First-principles data

NbVW [#164], +3.6% [0001]/[1-100] shear strain
functional: BEEF-vdW
density of states N(E) averaged over approximately E<sub>F</sub> ± 0.2 eV: 1.151 states/eV per atom
E<sub>strain</sub>: 3.306 meV atom⁻¹
shearing stress (τ): 2.085 GPa